Computed values

PBEsol gives the (100) surface plane of Cu₂CdTiS₄ (I4̄2m) (5.4 Å film) a mean nearest-neighbour distance of 2.210 Å, a film thickness measured between the outermost atomic centers of 5.469 Å and a shortest interatomic distance of 2.155 Å.
PBEsol predicts that a neutral tin-site vacancy in perovskite BaSnO₃ (40-atom cell) (remark: doubtful: the moment doesn't fit the electron count, so bands are partly filled on this k-mesh) has a calculated maximum gap around the Fermi energy of 1.926 eV and a calculated energy separation between the highest filled and lowest empty states of 0.000 eV. As measured, undoped BaSnO3 (perovskite, Pm-3m) has a band gap of 3.0 eV (approximate).
SevenNet-l3i5+D3(BJ) (machine-learned potential) gives the (001) surface plane of AgAsO₂ (C2) (18.9 Å film) a surface energy of 0.50 J/m2.
PBEsol gives BaMn2P2 (I4/mmm) a magnetic moment of 0.55 μ_B/atom.